DFT results

At the transition-state theory on HSE06-D3(BJ)//r²SCAN+rVV10 level, the reaction [C4H7O2]* + MoO2Cl2 → Cl* + [C4H7O2]MoO2Cl at a full inhibitor layer of butanoic acid (bound by nPrCOOH + OH* → C4H7O2* + H2O; 3.4 per nm²) on a-SiO2 with a surface OH coverage of 4.1 per nm² (1.45 nm² supercell, gas pressure 10 Pa) (remark: not checked against measurements; one patch of a glass that a learned potential made; the slab has a lower form; with estimated vibrations) shows a common logarithm of the forward reaction rate coefficient (per second, from the adsorbed state) at 400 °C of -1.8.